Within r2SCAN, gold scandium oxide (AuScO2) (R-3m) is found to have a net spin moment of 0.00 μB/atom. Within r2SCAN, intermetallic Cu2Al (I4/mmm) is found to have a net spin moment of 0.00 μB/atom. SbF3 (Aea2) was studied in r2SCAN, where its net spin moment equals 0.00 μB/atom. Ca4MgSi2N6 (Fddd) was studied in r2SCAN, where its net spin moment equals 0.00 μB/atom. Within r2SCAN, actinium aluminum sulfide (AcAl3S6) (R3) is found to have a net spin moment of 0.00 μB/atom. intermetallic ScPtZn (Cmcm) was studied in r2SCAN, where its net spin moment equals 0.00 μB/atom. Within r²SCAN+rVV10, CdZr(BO3)2 (P312) is found to have a net spin moment of 0.00 μB/atom. Within r2SCAN, Li2Ti2CO2 (P-3m1) is found to have a net spin moment of 0.00 μB/atom. Within r²SCAN+D4, GeSeF2 (I-4m2) is found to have a net spin moment of 0.00 μB/atom. Within r2SCAN, Na4MgGe (P4/nmm) is found to have a net spin moment of 0.00 μB/atom. Within r2SCAN, monoclinic RbTaO3 (C2/m) is found to have a net spin moment of 0.00 μB/atom. barium copper arsenide (BaCu8As4) (I4/m) was studied in r2SCAN, where its net spin moment equals 0.00 μB/atom.